First-principles data

rhombohedral Ag<sub>2</sub>MnTeO<sub>6</sub> (R3, #146) by r2SCAN+U → energy above hull 0.0 meV/atom, density 6.44 g/cm³, formation energy with spin-orbit coupling -1.111 eV/atom
breathing pyrochlore CuInCr<sub>4</sub>S<sub>8</sub> by r2SCAN and PBEsol+U → electronic permittivity 10.8, ionic permittivity 2.26, refractive index 3.28, birefringence 0.000, reflectance below the gap 0.284, electronic polarisability 46.7 Å³ per formula unit